Calculated properties

According to LDA, the (101) surface plane of Ag-Cu compound Ag2Cu in P4/nmm, #129 (8.2 Å thin film) has a calculated band-gap energy of 0.0 eV.